Simulation summary

| formula | space group | case | functional | remark | result |
|---|---|---|---|---|---|
| sodium copper carbide NaCuC<sub>2</sub> | No. 123 | - | MACE-MPA-0 (machine-learned potential) | - | softest optical mode frequency at q = 0 (negative if unstable) 116.4 cm^-1 |
| cadmium mercury oxide Cd<sub>2</sub>HgO<sub>3</sub> | No. 44 | (010) facet, 21.7 Å thick layer | HISS+SOC | - | calculated lowest direct bandgap 1.166 eV |
| lithium tantalum oxide Li<sub>2</sub>TaO<sub>3</sub> | No. 70 | lithium-site cadmium (CdLi) (site 1 of 2), 6.25% Cd doping | AM05 | - | calculated largest energy gap near the Fermi level 0.384 eV; calculated occupied-unoccupied gap 0.000 eV |
| NiFe intermetallic | No. 129 | (100) facet, 6.1 Å thick layer | GGA-PBEsol | - | calculated band gap 0.00 eV |
| strontium iridium oxide Sr<sub>2</sub>IrO<sub>3</sub> | - | (100) surface slab, roughly 7 angstroms thick, using the ordered phase's crystallographic axes, outermost iridium atoms replaced by rhodium | optB88-vdW | - | work function φ 1.62 eV |
| calcium copper nitride Ca<sub>2</sub>CuN<sub>2</sub> | No. 139 | neutral nitrogen on the copper site (NCu), periodic cell with 25 atoms | GGA-PBEsol | doubtful: the average over energy may be far from the value at the Fermi level itself, and can even change the other way | electronic DOS in a window of about ±0.4 eV centered on the Fermi energy 0.361 states/eV per atom |
| Ti3AgAl4 | P2/m | W substituting for Ti (next to 8 Al and 4 Ti), 16.7% W | MS-B86bl | - | electronic DOS in a window of about ±0.4 eV centered on the Fermi energy 0.596 states/eV per atom |
| HfSi2O6 | C2/c | - | SevenNet-0 (machine-learned potential) | - | formation enthalpy -3.07 eV atom⁻¹ |
| Ba<sub>2</sub>BO<sub>3</sub>Br | No. 164 | boron-site germanium (GeB), substitution level 1/6 | HSE06 hybrid DFT | - | calculated largest energy gap near the Fermi level 2.301 eV; calculated occupied-unoccupied gap 1.902 eV; total spin magnetic moment of the cell 1 μB; max. atomic spin moment m<sub>s</sub> 0.304 μB |
| LaPdIn<sub>2</sub> intermetallic | - | (001) surface slab, roughly 11 Å in thickness, outermost In sites occupied by Sn | rev-vdW-DF2 | - | electronic DOS in a window of about ±0.2 eV centered on the Fermi energy 0.643 states/eV per atom |
| ordered W<sub>0.5</sub>Mo<sub>1.5</sub>C | No. 3 | neutral interstitial molybdenum (Mo<sub>i</sub>), 24 atoms per supercell, pure elements as reference | DFT-LDA | doubtful: it includes the strain energy of another functional's geometry | energy of formation 5.40 eV |
| CaPt<sub>2</sub>Ga<sub>2</sub> intermetallic | No. 129 | - | GGA-PBEsol | - | formation enthalpy -0.87 eV atom⁻¹ |